First-principles data

## NZr3 in Pnma
r2SCAN results
bulk elastic modulus: 139 GPa

## ScPt in R-3m
r2SCAN results
bulk elastic modulus: 129 GPa